Simulation summary

α-cristobalite SiO2(101) with 4.9 single silanols per nm², etch step (*O)2SnF2 + HCl(g) → (*O)SnClF2 + *OH (HCl breaking the Sn-O back bond; once the site has reacted with 1 HF; Sn in place of the reacting Si atom; the site also has a dative bond to *OH), 1.63 nm² cell by r²SCAN+rVV10 → vacuum-referenced highest occupied eigenvalue of the slab prior to the step -8.36 eV, slab LUMO energy vs. vacuum before the reaction step -3.52 eV
H-saturated Si(111) (one H bonded to each top Si atom) after 0.9 HCl per nm² have been adsorbed, 1.15 nm² cell by HSE06//r²SCAN+rVV10 (remark: a rebuilt layer, which a real surface needn't reach; r2SCAN+rVV10 missed its lab check on level shifts) → E_VBM − E_vac of the slab -5.51 eV, LUMO level of the slab relative to vacuum -3.74 eV